Calculated properties

* gaseous Hf(NEtMe)3, name: tris(ethylmethylamido)hafnium: ωB97M-V//ωB97X-D3(BJ) contribution of hafnium 5d atomic orbitals to the molecular orbital that loses an electron on vertical ionization 51 %, contribution of hafnium 6s atomic orbitals to the molecular orbital that loses an electron on vertical ionization 32 %, fraction of the orbital vacated by vertical ionization not spanned by the occupied free-atom shells 8 %, rms radius of the orbital vacated by ionization without geometry relaxation 1.8 angstrom